First-principles data

the reaction RhH(PF3)4(g) + 4 O3(g) → Rh(s) + 4 POF3(g) + 1/2 H2(g) + 4 O2(g) was studied in ωB97M(2) with measured sublimation enthalpies (remark: the same calculation in ωB97M-V missed its lab check), where its reaction enthalpy at 298 K equals -17.13 eV. the reaction IrH(PF3)4(g) + 9/4 O2(g) → Ir(s) + 4 POF3(g) + 1/2 H2O(g) was studied in CCSD(T) with measured sublimation enthalpies, where its reaction enthalpy at 298 K equals -11.23 eV.